Simulation summary

Crystal  Case  Method  Remark  Result
bare Si(001)-(2×1) surface, biaxial strain +1.5%  reaction SiH2Cl2(g) → SiHCl2* + H* (dissociative adsorption) at the two atoms of one dimer (bare Si and bare Si), 2.44 nm² surface cell  transition-state theory on HSE06-D3(BJ)//r2SCAN+rVV10  r2SCAN+rVV10 missed its lab check on barriers  common logarithm of the barrier-crossing frequency per free site, in s⁻¹, from the gas at 1 Torr and 400 °C 3.7; common logarithm of the barrier-crossing frequency per free site, in s⁻¹, from the gas at 1 Torr and 600 °C 3.2; common logarithm of the barrier-crossing frequency per free site, in s⁻¹, from the gas at 1 Torr and 800 °C 2.9; common logarithm of the barrier-crossing frequency per free site, in s⁻¹, from the gas at 1 Torr and 1000 °C 2.8; log10 of the surface reaction rate constant in s⁻¹, starting from the adsorbed state, at 400 °C 11.3; log10 of the surface reaction rate constant in s⁻¹, starting from the adsorbed state, at 600 °C 11.5
silanol-terminated SiO$_2$(101) in the α-cristobalite structure, α$_{OH}$ = 4.9 OH/nm² (single silanols only)  reaction O-InMe2* + O3 → O-InMe(CH2-OOOH)* (oxidant's insertion; following O-H* + InMe3 → O-InMe2* + CH4; the grafted In is bonded to one O and one OH of the surface), 1.63 nm² surface cell  transition-state theory on ωB97M-V//r2SCAN+rVV10  not checked against measurements; one determinant describes ozone poorly  common logarithm of the barrier-crossing frequency per free site, in s⁻¹, from the gas at 1 Torr and 100 °C -6.3; common logarithm of the barrier-crossing frequency per free site, in s⁻¹, from the gas at 1 Torr and 200 °C -4.5; common logarithm of the barrier-crossing frequency per free site, in s⁻¹, from the gas at 1 Torr and 300 °C -3.3; common logarithm of the barrier-crossing frequency per free site, in s⁻¹, from the gas at 1 Torr and 400 °C -2.4